* Ba2Ag2Au4Al (I4/mmm): r2SCAN absorption of a small sphere in water (400 to 700 nm) 26 μm²/μm³, absorption of a small sphere in water (700 to 1350 nm) 6.5 μm²/μm³
* CaZrP$_{2}$ (R-3m, rhombohedral): r2SCAN resistivity times mean free path along worst axis 87.7 ×10⁻¹⁶ Ω m²